Calculated properties

## gaseous Hf(vinyl)(OMe)3, name: trimethoxo(vinyl)hafnium
ωB97M-V//ωB97X-D3(BJ) results
root-mean-square radius of the orbital emptied by vertical ionization: 1.6 Å

## gaseous PtCl(CO)2, name: dicarbonylchloroplatinum
ωB97M-V//ωB97X-D3(BJ) results
root-mean-square radius of the orbital emptied by vertical ionization: 1.8 Å

## gaseous B(GeH3)Cl2, name: dichloro(germyl)borane
ωB97M-V//ωB97X-D3(BJ) results
root-mean-square radius of the orbital emptied by vertical ionization: 2.0 Å

## gaseous AlMe(SiMe3), name: methyl(trimethylsilyl)aluminium
ωB97M-V//ωB97X-D3(BJ) results
root-mean-square radius of the orbital emptied by vertical ionization: 2.1 Å

## gaseous Si(NH2)(OMe)2, name: amidodimethoxosilicon
ωB97M-V//ωB97X-D3(BJ) results
root-mean-square radius of the orbital emptied by vertical ionization: 1.7 Å